DFT results

Q: What does r2SCAN give for LiSrBi in #194?
A: The calculated direct band gap is 1.244 eV.